First-principles data

formula  symmetry  method  calculated band gap [eV]  lab value
β-B2O3  Cmc21  DFT-HSE06  10.64  B2O3 (α, hexagonal, P3121): band gap = 9.0 eV
Cl12ReTe2  P-1  r2SCAN+rVV10  1.58  -
Cl2NaTl  P63/mmc  DFT-HSE06  3.80  -
HfFe5  P6/mmm  DFT-r2SCAN  0.00  -